First-principles data

r2SCAN+rVV10 run on film of YB2(10-10) (P6/mmm) on Bi2Te3(0001) (R-3m) (remark: this method failed a lab check: work of separation) finished: interfacial work of separation = 1.64 J m⁻²
r2SCAN+rVV10 run on Bi(0001)/MgO(110) (rock salt structure) interface (remark: this method failed a lab check: a work of adhesion's change between two substrates) finished: interfacial work of separation = 0.56 J m⁻², work of adhesion Wad (at most 2γ_metal) = 0.56 J m⁻², Young's contact angle = 38 ° [measured: Bi on MgO: work of adhesion = 0.032 J/m² (single crystal, (110) face, 873 K, liquid metal, from contact angle)]
r2SCAN+rVV10 run on film of Si(110) (Fd-3m) on CuCl(110) (F-43m) finished: interfacial work of separation = 1.40 J m⁻², distance between the closest film and substrate atoms = 2.21 Å, interface dipole energy = 0.40 eV
r2SCAN+rVV10 run on Ni(001)/MoO3(100) (molybdite structure) interface (remark: this method failed a lab check: a work of adhesion's change between two substrates) finished: interfacial work of separation = 1.55 J m⁻², work of adhesion Wad (at most 2γ_metal) = 1.55 J m⁻², Young's contact angle = 118 °